BaGa5 (P6/mmm)
functional: GGA-PBEsol
bulk modulus B: 47 GPa

Na₂Hf₃ZrN₆ (Cm)
functional: MACE-MPA-0 (machine-learned potential)
bulk modulus B: 130 GPa

Na3LiCl3Br (P4/mmm)
functional: BEEF-vdW
bulk modulus B: 25 GPa

K₂TeS₂ (Cmc2₁)
functional: PET-OMat-S (machine-learned potential)
bulk modulus B: 15 GPa

BaCdAg₂Zn (F222)
functional: GGA-PBEsol
remark: doubtful: it relaxed to a cell whose proportions differ from the given one's by over 8%
bulk modulus B: 51 GPa

Tl₃In₂P₃S₃ (Pmm2)
functional: PET-OMat-S (machine-learned potential)
bulk modulus B: 29 GPa

InAl₄PAs₄ (R3m)
functional: GGA-PBEsol
bulk modulus B: 71 GPa

LaAg₂GaS₄ (I-4)
functional: HSE12s
bulk modulus B: 52 GPa

NbMoSiGe (Pmm2)
functional: GGA-PBEsol
bulk modulus B: 182 GPa

Y₂HfZrN₂O₄ (C2)
functional: MACE-MPA-0+D3(BJ) (machine-learned potential)
bulk modulus B: 188 GPa

Cu₆TeSe₆ (R-3m)
functional: SevenNet-l3i5 (machine-learned potential)
bulk modulus B: 39 GPa

TiNbCAs (P-6m2)
functional: PET-OMat-S (machine-learned potential)
bulk modulus B: 181 GPa